Simulation summary

| Compound | Functional | Remark | Static dielectric constant κ of the film's parent bulk crystal perpendicular to the interface | Clamped-ion bulk permittivity of the film material in the film thickness direction |
|---|---|---|---|---|
| polar orthorhombic ZrO2(100)/body-centered cubic Nb(100) interface | r2SCAN+rVV10 | this method missed its lab check | 21.5 | 4.96 |
| hexagonal BN(0001)/CaF2-type NiSi2(111) interface | r2SCAN+rVV10 | this method missed its lab check | 3.34 | 2.77 |
| rhombohedral AlF3(01-12)/fcc Ni(100) interface | r2SCAN+rVV10 | this method missed its lab check | 4.84 | 1.98 |
| I-42m Zr3GeO8(103) on Pm-3m NiAl(110) | r2SCAN+rVV10 | this method missed its lab check | 19.2 | 4.68 |
| cubic HfO2(110) (distorted by relaxation)/cubic RuAl(110) interface | r2SCAN+rVV10 | this method missed its lab check | 31.9 | 4.93 |
| R-3c LaAlO3(01-12) on P4/mmm TiAl(001), which rearranged | r2SCAN+rVV10 | this method missed its lab check | 25.7 | 4.44 |
| hexagonal BeO(10-10)/hexagonal Ru(10-10) interface | r2SCAN+rVV10 | this method missed its lab check | 6.71 | 2.95 |
| t-ZrO2(100) (distorted by relaxation)/face-centered cubic Au(110) interface | r2SCAN+rVV10 | this method missed its lab check | 65.0 | 5.29 |
| F-43m BN(110) on Fm-3m Ag(110) | r2SCAN+rVV10 | this method missed its lab check | 6.94 | 4.47 |
| cubic BaF2(111)/face-centered cubic Pt(111) interface | r2SCAN+rVV10 | this method missed its lab check | 7.33 | 2.30 |
| tetragonal LaOF(101)/body-centered cubic Mo(110) interface | r2SCAN+rVV10 | this method missed its lab check | 13.5 | 3.42 |
| cubic BaZrO3(100)/hexagonal Ti(10-10) interface | r2SCAN+rVV10 | this method missed its lab check | 50.1 | 4.51 |